Computed values

amorphous HfO2 with 6.7 OH per nm², carrying the product of O-H* + Ru(PhEt)(Et-chd) → O-Ru(PhEt)(Et-chd·H)*, H2 adsorbed, 1.19 nm² cell by r²SCAN+rVV10 (remark: one patch of a glass that a learned potential made; the precursor's own reaction is doubtful) -> nearest-neighbour distance from the molecule's H to surface O 2.50 Å, net Bader charge of the adsorbed molecule -0.01 e
bare W(110) surface, reaction [C6H5N]H* + Mo(NtBu)2(NMe2)2 → [C6H5N]Mo(NtBu)2(NMe2)* + HNMe2 (Mo(NtBu)2(NMe2)2 = bis(tert-butylimido)bis(dimethylamido)molybdenum) at a full inhibitor layer of aniline (bound by aniline → C6H6N* + ½ H2; 2.7 per nm²), less one molecule per cell,, 1.48 nm² surface unit cell, gas-phase pressure of 10 Pa by transition-state theory on optB88-vdW//r²SCAN+rVV10 (remark: not checked against measurements; with estimated vibrations) -> lg(r_net / s⁻¹) per site, competing pathways excluded, T = 150 °C 0.8, lg(r_net / s⁻¹) per site, competing pathways excluded, T = 250 °C -0.6, lg(r_net / s⁻¹) per site, competing pathways excluded, T = 350 °C -1.5